First-principles data

* SrTa2O6 [P-31m], (11-20) surface, 10.6 Å film: HSEsol+SOC ionization potential 8.7 eV
* Ba4Sr5Ir [I4/mmm], neutral Ir interstitial, 30-atom cell: EV93 average DOS within approximately ±0.4 eV of the Fermi level 1.095 states/eV per atom
* V2Hf2C3 [C2/m], (001) face, 5.0 Å film: SevenNet-l3i5 (machine-learned potential) surface energy 2.2 J/m2
* Sn4PbS5 [I4], (100) face, 18.3 Å film: MS1 conduction band minimum below the vacuum level 3.4 eV
* RbSnInCl6 [P312]: PBEsol me* 1.13 m_e
* Rb3NiO2 [P42/mnm], (100) surface, 9.3 Å film: SevenNet-0 (machine-learned potential) surface energy 0.2 J/m2
* PdHf2 [Fd-3m], neutral Hf-site vacancy (6-fold site), 24-atom cell, Pd-rich: HSE06 (remark: doubtful: it includes the strain energy of another functional's geometry) formation energy 2.3 eV
* Sr2ZnAsBi [Cmc2_1], neutral Sr-site vacancy (10-fold site), 30-atom cell, from the pure elements: PET-OMAD-S (machine-learned potential) formation energy 3.4 eV
* HfZnN2 [I-42d]: HSE06 computed bandgap energy 3.3 eV
* Al2MnGe, film with its surfaces parallel to the (001) planes, about 8 Å thick (on the ordered crystal's own axes), with Tl for the outermost Al: r2SCAN total magnetic moment per atom 0.8 μ_B/atom
* Al2La8Ge [C2/m], (001) face, 13.4 Å film: LDA average DOS within approximately ±0.2 eV of the Fermi level 1.139 states/eV per atom
* Ga4NPAs2 [Pmm2], Sb substituting for P, 1 in 4: OFR2 average DOS within approximately ±0.4 eV of the Fermi level 0.039 states/eV per atom